Computed values

A neutral vacant Fr site (VFr) in ClFr2H in R-3m, no. 166 (28-atom cell, from the pure elements) was studied in r2SCAN, where its defect formation energy equals 3.26 eV.
The neutral Ga self-interstitial (Ga_i) in indium gallium aluminum arsenide In3Ga2AlAs6 in Pm, no. 6 (24-atom cell, from the pure elements) was studied in r2SCAN (remark: doubtful), where its defect formation energy equals 2.65 eV.
A neutral vacant Si site (Va_Si) in vanadium gallium silicide V5Ga2Si in Fmmm, no. 69 (32-atom cell, from the pure elements) was studied in PBEsol, where its defect formation energy equals 4.76 eV.
A neutral Na-on-Sn antisite (site 1 of 2) in NaLiSn2Br6 in R3 (30-atom cell, from the pure elements) was studied in mBEEF (remark: doubtful: it includes the strain energy of another functional's geometry), where its defect formation energy equals -1.42 eV.
A neutral H interstitial in NbRhCo4 in F-43m (24-atom cell, from the pure elements) was studied in PBEsol, where its defect formation energy equals 0.12 eV.
Within HSE06, a neutral La-on-Pd antisite defect (LaPd) (site 2 of 3) in La-Pd-Zn-In compound La2Pd4Zn3In in P-4m2, no. 115 (30-atom cell, from the pure elements) (remark: doubtful: it includes the strain energy of another functional's geometry) is found to have a defect formation energy of 2.38 eV.
A neutral Mo-on-Zr antisite defect (MoZr) in zirconium molybdenum germanide Zr2MoGe6 in C222, no. 21 (36-atom cell, from the pure elements) was studied in rVV10 (remark: doubtful: it includes the strain energy of another functional's geometry), where its defect formation energy equals 1.23 eV.
A neutral In vacancy (site 2 of 4) in In8P5As2Sb in Amm2 (32-atom cell, from the pure elements) was studied in optB88-vdW (remark: doubtful: it includes the strain energy of another functional's geometry), where its defect formation energy equals 1.40 eV.